Compound	Symmetry	System	Theory	Result
tetragonal NaLiRa₂F₆	P4/mmm	-	r²SCAN	magnetic moment per atom 0.00 μ_B/atom
cubic Nb₂PtAl	F4̄3m	-	r²SCAN	ΔHf -0.33 eV per atom
orthorhombic PtGeS	Pca2₁	temperature: 300	Boltzmann equation in r2SCAN	average κL (r2SCAN, 300 K) 22.8 W/m-K; κ_lat along the lowest-conductivity axis (T = 300 K, BTE, r²SCAN) 19.07 W/m-K; κL anisotropy (max/min) at 300 K from the r²SCAN phonon BTE 1.36; mean fractional phonon linewidth at T = 300 K from r²SCAN Boltzmann transport calculations 0.3 %; relative coherence contribution to the lattice thermal conductivity at 300 K (BTE, r2SCAN) 0.0 %
Hf2Pb	I4/mmm	-	GGA-PBEsol	minimum directional plasma frequency 3.39 eV; largest principal plasma frequency 5.19 eV; rms group velocity of electrons at the Fermi energy 5.61 10⁵ m/s; ρλ figure of merit 15.5 10⁻¹⁶ Ω m²; product of bulk resistivity and mean free path along the most favourable axis 12.4 10⁻¹⁶ Ω m²; ρλ along the worst axis 30.4 10⁻¹⁶ Ω m²